Calculated properties

Al2Sr3O6 in I4/mmm, no. 139, -2.4% biaxial strain in the (100) plane by LDA -> directionally averaged hole effective mass (harmonic mean) 1.058 m0